First-principles data

Crystal	Space group	Method	Result
MgCo2B2	Fddd	r2SCAN	CIELAB lightness L* 73; CIE 1976 a* coordinate 6; CIELAB b* (+ yellow, − blue) 5; C* (CIELAB color) 8
Y4SnCBi	Cmcm	r2SCAN	Y-4d N(EF) per eV per Y atom 0.91; Sn-5s N(EF) per eV per Sn atom 0.010; Sn-5p N(EF) per eV per Sn atom 0.099; C-2p N(EF) per eV per C atom 0.060; Bi-6s N(EF) per eV per Bi atom 0.009; Bi-6p N(EF) per eV per Bi atom 0.052
C7H7Cl5Ru	P-1	r²SCAN+rVV10 shifted to the HSE06 gap	long-wavelength refractive index 1.85; ε∞ 3.41; refractive index at 589 nm 1.89; birefringence Δn at long wavelengths 0.111; refractive-index anisotropy at 589 nm 0.131; νd 26
C16H8Br6IS12	P-1	r²SCAN+rVV10	interband part of Im ε(ω) at a photon energy of 0.5 eV 0.73; interband part of Im ε(ω) at a photon energy of 0.75 eV 1.8; interband part of Im ε(ω) at a photon energy of 1 eV 1.0; interband part of Im ε(ω) at a photon energy of 1.25 eV 2.5; interband part of Im ε(ω) at a photon energy of 1.5 eV 0.19; interband part of Im ε(ω) at a photon energy of 2 eV 0.18
Ba2AgInTe5	Cmc2_1	r²SCAN+rVV10	me*[100] 0.27 m0; conduction-band effective mass along c 0.69 m0; electron effective mass along the b axis 2.1 m0
Sr5CaAl2O8F2	Fmm2	r2SCAN	calculated lowest direct bandgap 5.52 eV
ThFe2SiC	Cmcm	r2SCAN	absolute local spin moment on Fe including SOC 2.26 Bohr magnetons
La3CoGa3Sn2	P-62m	r2SCAN	abs(CQ) for Co 55.8 MHz; highest pure quadrupole resonance frequency of cobalt 12.0 MHz; main component Vzz of the EFG tensor at Ga -7.66 ×10²¹ V/m²; η of the EFG at Ga 0.42; abs(CQ) for Ga 31.7 MHz; highest pure quadrupole resonance frequency of gallium 16.3 MHz